| Formula | Space group | Case | experiment | Theory | Remark | Result |
|---|---|---|---|---|---|---|
| trigonal PbGeS₃ | P-31m | - | PbGeS3 (monoclinic, P21/c): band gap 2.57 eV | HSE06 hybrid DFT | - | calculated energy gap 0.00 eV |
| tetragonal CoNiP | P4/nmm | - | - | MACE-MPA-0 (machine-learned potential) | - | Hill-averaged shear modulus G_H 74.00 GPa; Young's modulus (Voigt–Reuss–Hill average) 199.1 GPa; C11 273.8 GPa; C12 187.5 GPa; C13 159.6 GPa; C33 385.9 GPa |
| tetragonal Ni₃In₄Sn | P4mm | +0.75% [110] uniaxial strain | - | GGA-PBEsol | - | average volume per atom 17.8 Å³ per atom |
| triclinic PbH₃F₂NOS | P-1 | at p = 0.5 GPa | - | HISS+SOC | - | calculated smallest valence-to-conduction band gap at the same k-point 6.343 eV |
| rhombohedral Ti₂NbCo₆Ni₃ | R3m | -1% equibiaxial strain in (11-20) | - | r2SCAN meta-GGA | - | near-Fermi-level density of states (DOS, window half-width ≈ 0.4 eV) 0.924 states/eV per atom; strain energy per atom 3.149 meV per atom; mean in-plane stress σ_∥ (positive = tensile) -4.491 GPa |
| trigonal Li₂TiCl₆ | P-31m | - | - | r2SCAN+D3(BJ) | - | harmonic average of the effective mass of holes over crystal directions 1.371 m₀ |
| tetragonal Li₂BrI | P4/mmm | - | - | HSE06 hybrid DFT | doubtful | harmonic average of the effective mass of holes over crystal directions 0.638 m₀ |
| tetragonal Zr₃Ni₄ | I4/mmm | - | - | EAM (force field) | doubtful: it relaxed to a cell whose proportions differ from the given one's by over 8% | lowest ω_opt(Γ) (< 0 if imaginary) 85.62 cm⁻¹ |
| orthorhombic GaSe | Pnnm | - | GaSe (phase not stated): refractive index 2.6 (mid-infrared) | GGA-PBEsol | - | absorption edge at α = 10 μm⁻¹ 1.677 eV; optical reflectance for 589 nm light 44.77 %; real part of the complex refractive index at 589 nm 4.610; k at 589 nm 1.385; real part of the complex refractive index at 193 nm 1.418; k at 193 nm 2.352 |
| SrHfF6 | R-3 | - | - | GGA-PBEsol | - | average electron effective mass 0.65 m₀ |
| monoclinic Ir₂P₅O₁₂ | C2/m | - | - | GGA-PBEsol | - | average volume per atom 13.1 Å³ per atom |
| trigonal KHgTlCl₆ | P312 | - | - | r2SCAN meta-GGA | - | formation enthalpy -1.14 eV/atom |
| B1 NaF | - | +0.8% equibiaxial strain in (001) | - | SevenNet-l3i5 (machine-learned potential) | - | strain energy per atom 0.472 meV per atom; mean in-plane stress σ_∥ (positive = tensile) 0.716 GPa |
| monoclinic Ni₂Fe₂Co₂Pd | Cm | R3m ordering, 25% unlike pairs | - | EAM (force field) | - | average volume per atom 11.8 Å³ per atom |
| tetragonal Rb₃OsSe₄ | I4/mmm | - | - | GGA-PBEsol | - | average volume per atom 30.4 Å³ per atom |
| rhombohedral KReBr₆ | R-3 | -2% equibiaxial strain in (0001) | - | r2SCAN meta-GGA | - | lattice parameter along the a axis 6.846 Å; c-axis length 19.26 Å; volumetric mass density 4.491 g/cm^3; nearest-neighbor distance averaged over all atoms 2.585 Å; shortest Br–neighbor distance in the first coordination shell 2.481 Å; longest Br–neighbour distance in the first coordination sphere 2.481 Å |